We ran DFT-r2SCAN on a Zn atom (bonded to 4 O; 3.60 Å from the defect) at an O vacancy holding one H (charge +1; as H on metal; the missing O was bonded to 1 In, 1 Ga and 1 Zn; nearest metals In at 2.0 Å, Zn at 2.0 Å, Ga at 3.4 Å, In at 3.6 Å and Zn at 4.1 Å) in amorphous InGaZnO4 of low density (4.75 g/cm³) (remark: such values missed their lab check; a learned potential made the glass) and found that its C_Q (e²qQ/h) of ⁶⁷Zn is 17.5 MHz and its asymmetry parameter η of the electric field gradient tensor is 0.56.